Simulation summary

Formula; Symmetry; Case; Method; Remark; Result
Cu₃Ni₄; I4/mmm; -; EAM (force field); -; "elastic constant C44 101.6 GPa; Hill-averaged Poisson ratio 0.323; speed of sound (longitudinal, polycrystalline) 5.366 km/s; transverse wave speed c_T in a polycrystalline solid 2.746 km/s; Debye temperature Θ_D from the average sound velocity 406.8 K"
TiW₂Si₂C₅; R3m; Ge_Si center (site 2 of 2), substituted fraction x = 1/8; DFT-PBEsol; -; electronic DOS in a window of about ±0.4 eV centered on the Fermi energy 0.397 states/eV per atom
Al₂Pd₃Hf; P3̄m1; (101̄0) surface plane, 7.7 Å thick film; DFT-HSE06; -; E_vac − E_F 3.57 eV
SnTi₂S₆; P3̄1m; -; rev-vdW-DF2; -; electronic DOS in a window of about ±0.4 eV centered on the Fermi energy 0.229 states/eV per atom
Ti4Ta2C5; C2/m; (110) surface, 8.8 Å film; DFT-r2SCAN; -; E_vac − E_F 3.01 eV
BiSn₂Sb₃Te₈; Cm; Teᵢ⁰ center, 42-atom simulation cell, with respect to the elemental phases; DFT (LDA); doubtful: it includes the strain energy of another functional's geometry; defect formation energy 0.97 eV
Ru₃V; Pm3̄m; -; DFT-PBEsol; -; "electronic DOS in a window of about ±0.2 eV centered on the Fermi energy 1.158 states/eV per atom; mean carrier speed at the Fermi energy 4.466 10⁵ m/s; arithmetic mean of the Voigt and Reuss shear moduli 152.3 GPa; Young's modulus (Voigt–Reuss–Hill average) 391.9 GPa; elastic constant C11 441.3 GPa; elastic constant C12 239.0 GPa"
Sn₄PdPtCa₂; Amm2; -; DFT-r2SCAN; -; electronic DOS in a window of about ±0.4 eV centered on the Fermi energy 0.316 states/eV per atom
RhMg₂Si; P6₃/mmc; (101̄0) surface plane, 10.8 Å thick film; DFT-PBEsol; -; E_vac − E_F 3.75 eV
ScSr₂SbO₆; I4/m; v_Sr⁰ center, 30-atom simulation cell, with respect to the elemental phases; r²SCAN+D3(BJ); -; defect formation energy 10.37 eV
Cu₂Y₂Mg; P4/mbm; (100) surface plane, 11.4 Å thick film; DFT (LDA); -; E_vac − E_F 3.39 eV
TaLaN₂O; P2₁/m; (010) surface plane, 3.9 Å thick film; DFT-r2SCAN; -; VBM depth below vacuum 4.34 eV